When PtZrO4 (space group Cmmm) is calculated with a fit to the RPA's screening (on r²SCAN's bands), the inverse range of the screening is 1.43 Å⁻¹. We ran a fit to the RPA's screening (on r²SCAN's bands) on ScTaO4 (space group I-4m2) and found that its inverse range of the screening is 1.37 Å⁻¹. We ran a fit to the RPA's screening (on r²SCAN's bands) on InSe2 (space group C2/m) and found that its inverse range of the screening is 1.21 Å⁻¹. When Y2CF2 (space group P-3m1) is calculated with a fit to the RPA's screening (on r²SCAN's bands), the inverse range of the screening is 1.36 Å⁻¹. When KNaCuAsO4 (space group I-4) is calculated with a fit to the RPA's screening (on r²SCAN's bands), the inverse range of the screening is 1.36 Å⁻¹. We ran a fit to the RPA's screening (on r²SCAN's bands) on stannite CuZn2GaSe4 and found that its inverse range of the screening is 1.22 Å⁻¹. When NaCuAl2Te4 (space group C2) is calculated with a fit to the RPA's screening (on r²SCAN's bands), the inverse range of the screening is 1.12 Å⁻¹. When RbLaIn4I8 (space group Pnnm) is calculated with a fit to the RPA's screening (on r²SCAN's bands), the inverse range of the screening is 1.09 Å⁻¹.